First-principles data

[SevenNet-0 (machine-learned potential)] Ba-Ni-Zn compound Ba₂NiZn in R3m, (112̄0) slab, film thickness 8.7 Å: surface energy per unit area = 0.3 J m⁻²
[PBEsol] cadmium zinc sulfide (CdZnS₂) in P4̄m2, (100) slab, film thickness 13.8 Å: surface energy per unit area = 0.5 J m⁻²
[HSE06] strontium platinum iodide (Sr₂PtI) in P2₁/m, (100) slab, film thickness 12.3 Å (remark: doubtful: it includes the strain energy of another functional's geometry): surface energy per unit area = 0.3 J m⁻²
[HSE06] Cu-Al compound Cu₃Al₄ in R3m, (112̄0) slab, film thickness 4.1 Å (remark: doubtful: it includes the strain energy of another functional's geometry): surface energy per unit area = 1.1 J m⁻²
[HSE06] Sc-Co-Ga compound Sc₂Co₃Ga in P6₃/mmc, (101̄0) slab, film thickness 8.6 Å (remark: doubtful: it includes the strain energy of another functional's geometry): surface energy per unit area = 1.7 J m⁻²
[PBEsol] calcium platinum germanide (CaPtGe) in P6̄2m, (101̄0) slab, film thickness 18.2 Å: surface energy per unit area = 1.1 J m⁻²
[HSE06] TlLi₂AsI₆ in R3̄, (101̄0) slab, film thickness 8.3 Å: surface energy per unit area = 0.1 J m⁻²
[r²SCAN+SOC] Sc-Ru-Al compound Sc₂Ru₃Al in Cmmm, (100) slab, film thickness 6.5 Å (remark: doubtful: it includes the strain energy of another functional's geometry): surface energy per unit area = 2.2 J m⁻²
[mBEEF] BaMgAuZn in R3m, (11-20) surface, 4.7 Å film (remark: doubtful: it includes the strain energy of another functional's geometry): surface energy per unit area = 0.6 J m⁻²
[r²SCAN+SOC] BaIrRhP2 in I-4m2, (100) surface, 3.9 Å film (remark: doubtful: it includes the strain energy of another functional's geometry): surface energy per unit area = 1.1 J m⁻²
[r²SCAN+rVV10] rhodium nickel phosphide (RhNiP) in P4/nmm, (100) slab, film thickness 3.5 Å: surface energy per unit area = 2.0 J m⁻²
[optB88-vdW] HfAgCuIn in F-43m, (110) surface, 11.5 Å film (remark: doubtful: it includes the strain energy of another functional's geometry): surface energy per unit area = 1.3 J m⁻²
[MACE-MPA-0 (machine-learned potential)] hafnium gallium nitride (Hf₁₀Ga₆N) in P3̄1m, (101̄1) slab, film thickness 8.7 Å: surface energy per unit area = 1.8 J m⁻²
[GAM] Co2PdAl3 in P4/mmm, (110) surface, 7.9 Å film (remark: doubtful: it includes the strain energy of another functional's geometry): surface energy per unit area = 2.3 J m⁻²
[HISS] IrCo3Ni2 in P3m1, (11-20) surface, 7.7 Å film (remark: doubtful: it includes the strain energy of another functional's geometry): surface energy per unit area = 1.6 J m⁻²
[PBEsol] YNiCu in Pmma, (100) surface, 10.0 Å film: surface energy per unit area = 1.6 J m⁻²
[PBEsol] lanthanum copper nickel germanide (LaCuNiGe₂) in P4/nmm, (100) slab, film thickness 6.3 Å: surface energy per unit area = 1.5 J m⁻²
[PET-OMat-S (machine-learned potential)] V7W6 in R-3m, (10-11) surface, 4.2 Å film: surface energy per unit area = 2.9 J m⁻²
[r2SCAN] KNa2VO4 in I-42m, (100) surface, 14.3 Å film: surface energy per unit area = 0.6 J m⁻²
[HSE06] Ti-Mo compound TiMo₃ in Cmmm, (010) slab, film thickness 4.5 Å (remark: doubtful: it includes the strain energy of another functional's geometry): surface energy per unit area = 2.9 J m⁻²
[PBEsol] Zr8Si in I4/mmm, (001) surface, 4.2 Å film: surface energy per unit area = 1.6 J m⁻²
[PBEsol] LaPtGe2 in Cmcm, (001) surface, 4.4 Å film: surface energy per unit area = 1.2 J m⁻²
[MACE-MPA-0 (machine-learned potential)] Hf-Rh-Cu-Al compound HfRhCuAl in F4̄3m, (110) slab, film thickness 8.8 Å: surface energy per unit area = 1.6 J m⁻²
[r2SCAN] calcium metagermanate in R3̄, (112̄0) slab, film thickness 10.3 Å: surface energy per unit area = 0.9 J m⁻²